Computed values

1. CrPtPdNi [P2/m, No. 10], +0.8% equibiaxial strain in (010): DFT-PBEsol total magnetic moment per atom 0.00 μB per atom
2. MgCrF5 [C2/c, No. 15], udud magnetic order: WC total magnetic moment per atom 0.00 μB per atom